DFT results

We ran rev-vdW-DF2 on an adlayer of SiH₃ on Si-terminated IrSi(011) (axes b < a < c) (A = 1.57 nm²) and found that its work function (7.6 per nm²) is 4.67 eV, its mean Bader charge per adsorbate (7.6 per nm²) is 0.24 e, its work function (8.9 per nm²) is 4.78 eV, its mean Bader charge per adsorbate (8.9 per nm²) is 0.27 e, its work function (10.2 per nm²) is 4.60 eV and its mean Bader charge per adsorbate (10.2 per nm²) is 0.25 e.